First-principles data

With PET-OMat-S (machine-learned potential), we obtain for PdNiPt2Zr4 in P1 (P1 site ordering, fraction of unlike pairs = 67%) a shear modulus (Hill average) of 45.01 GPa, a Young's modulus (Hill average) of 122.5 GPa, a highest zone-centre vibration of the computed cell of 205.9 cm⁻¹, an energy relative to the Pm order of -1.627 meV/atom, a Poisson's ratio (Hill average) of 0.361 and a longitudinal speed of sound in a polycrystal of 4.493 km/s. Calculations on elemental sulfur in P21/c ((010) plane strained biaxially by +2%, remaining dimensions unchanged) with r2SCAN+D3(BJ) yield a mean distance to the nearest neighbour of 2.002 Å, a shortest distance from S to its first shell of neighbours of 1.973 Å and a longest distance from S to its first shell of neighbours of 2.204 Å. Calculations on AlZn2Y in P63/mmc with HSE06 yield a bulk modulus of 74 GPa. Calculations on NbRb2Br6 in Fm-3m with PBEsol yield a Poisson's ratio (Hill average) of 0.280, a longitudinal speed of sound in a polycrystal of 2.330 km/s, a transverse speed of sound in a polycrystal of 1.288 km/s and an elastic Debye temperature of 135.2 K. Calculations on C3H9ISn in P21/m with HSE06+D3 yield a volume of 14 Å³ per atom. Calculations on AuPd5P in P4/mmm with r2SCAN yield a volume of 15 Å³ per atom. Calculations on silver(I) dicyanamide in Cmcm (uniaxial strain ∥ [001]: +1%) with PBEsol yield a mean electron effective mass of 0.39 electron masses. Calculations on BaCsH3 in Pm-3m with SevenNet-0 (machine-learned potential) yield a longitudinal speed of sound in a polycrystal of 2.775 km/s, a transverse speed of sound in a polycrystal of 1.686 km/s and an elastic Debye temperature of 185.8 K. With optB88-vdW, we obtain for Ni5GeAs in P4/mmm (remark: doubtful: it includes the strain energy of another functional's geometry) a formation energy of -0.2 eV per atom. With LDA, we obtain for caesium nickel fluoride in Pm-3m (remark: not the ground state) a net magnetic moment of 0.4 μB per atom. Experimentally, CsNiF3 (phase not stated) has a saturation moment per atom of 0.12 μB (4.2 K, not the form ordering near 2.7 K). With Stillinger-Weber (force field), we obtain for HgZn2Se2Te in Cm a shear modulus (Hill average) of 26.27 GPa, a Young's modulus (Hill average) of 69.25 GPa, a Poisson's ratio (Hill average) of 0.318, a longitudinal speed of sound in a polycrystal of 3.896 km/s, a transverse speed of sound in a polycrystal of 2.013 km/s and an elastic Debye temperature of 225.5 K. Calculations on PdCo5Fe in R3m (uniaxial [11-20] strain of -2.4%, laterally clamped) with PBEsol yield a density of states within about 0.2 eV of the Fermi level of 1.072 states/eV per atom, a spin polarisation near the Fermi level of -60.35 %, a largest spin moment on one atom of 2.398 μB, an energy relative to the unstrained cell of 8.364 meV/atom and a uniaxial stress, positive in tension of -10.32 GPa.